Simulation summary

Calculations on hexagonal tantalum rhenium carbide (TaRe₃C₂) (P6̄m2) with r²SCAN, from the Fermi surface yield a mean plasma frequency of 3.80 eV.